{"formula": "NbRh2Zn (100) surface", "sg": "I4/mmm", "case": "6.1 Å thick film", "xc": "HSE06", "calculated band gap [eV]": 0.00}
{"formula": "YScPd (001) surface", "sg": "Pnma", "case": "12.5 Å thick film", "xc": "MS1", "density of states within about 0.2 eV of the Fermi level [states/eV per atom]": 1.182}